Simulation summary

## HfIn2Te4 (P-3m1, #164)
the study of doping limits (r2SCAN+rVV10, against HSE06's band edges) results
p-type doping limit above the valence-band top: -0.73 eV
n-type doping limit below the conduction-band bottom: -1.28 eV